| Formula | Space group | Functional | Remark | Result |
|---|---|---|---|---|
| AlMo3N5 | P2/c | r2SCAN | - | calculated energy band gap 0.00 eV |
| RbN2 | Immm | r2SCAN | - | site magnetic moment (max.) 0.11 μ_B; volume magnetization μ_0M 0.00 T; abs(P(E_F)) 0.00 % |
| K2NaLiNb4O8 | P3m1 | HSE06, on r2SCAN+rVV10's cells | - | HSE06 E_g(ε_∥ = +1%) − E_g(ε_∥ = 0) -255 meV |
| KSbTe2 | C2/c | G0W0 with spin-orbit coupling | - | calculated energy band gap 1.50 eV |
| Hf3CdB4 | R-3m | r2SCAN | - | E_f -0.81 eV/atom |
| Zn2Ti3O8 | P-4 | DD-RSH-CAM with spin-orbit coupling | - | calculated minimum direct energy gap less the fundamental gap with the dielectric-dependent range-separated hybrid DD-RSH-CAM 0.26 eV |
| PmP2O6Br | P-1 | r2SCAN+rVV10 | 4f levels left out | calculated minimum direct energy gap 4.76 eV |
| Sc2SeS2 | Fddd | diffusion Monte Carlo on cohesion (with LDA's fixed nodes, against r2SCAN+rVV10) | - | cohesive energy correction ΔE_coh from diffusion quantum Monte Carlo -0.27 eV/atom |